Simulation summary

Ziman's formula (on r²SCAN's electron-phonon coupling, with PBEsol's spin-orbit correction) run on rhombohedral IrO₃ [R3̄c] finished: rise of the phonon-limited resistivity with temperature at 300 K in r2SCAN, with any correction for spin-orbit coupling = 0.484 % per K